{"formula": "bare Ru(0001) versus methylated amorphous SiO2 (a model of SiOCH), with 2.8 Si-CH3 and 1.4 OH per nm²", "case": "initial uptake of bis(cyclopentadienyl)ruthenium after the inhibitor acetylacetone (enol) (100 Pa; a layer with a one-molecule gap in each cell wherever it stays), precursor at 10 Pa", "xc": "transition-state theory on optB88-vdW//r2SCAN+rVV10 (no better than guessing on published processes)", "remark": "r2SCAN+rVV10 missed its lab check on sticking probabilities; first steps on ideal surfaces, not a film's selectivity; one patch of a glass that a learned potential made; the slab may have a lower form; this approach missed its lab check on selectivity; uptake on Ru(0001) may be too high; uptake on SiOCH may be too low", "log10 of the Ru(0001)/SiOCH uptake rate ratio at 150 °C": 19.0, "log10 of the Ru(0001)/SiOCH uptake rate ratio at 250 °C": 15.0, "log10 of the Ru(0001)/SiOCH uptake rate ratio at 350 °C": 12.2}